* trigonal GaGe2AsH2Cl2 in P3m1, #156: DD-r2SCANH with spin-orbit coupling DD-r2SCANH minimum direct gap minus fundamental gap 0.00 eV
* trigonal GeAsH in P3m1, #156: r2SCAN+rVV10 computed Kane energy at the minimum direct band gap 15.62 eV